Calculated properties

With r²SCAN ΔSCF, we obtain for an O atom (neighbours In at 2.06 Å (which has 5 O), In at 2.06 Å (5 O), In at 2.10 Å (5 O); 3.3 Å from the defect) at an O vacancy (charge 0; the missing O was bonded to 2 In and 1 Ga; nearest metals Ga at 1.6 Å, In at 1.7 Å, In at 2.5 Å, In at 3.5 Å and In at 3.5 Å) in InGaZnO₄ quenched into the amorphous state at 270 K ps⁻¹ (remark: not checked against measurements; a learned potential made the glass) an O 1s chemical shift in binding energy, referenced to the average of all O sites in the defect-free film of -0.46 eV.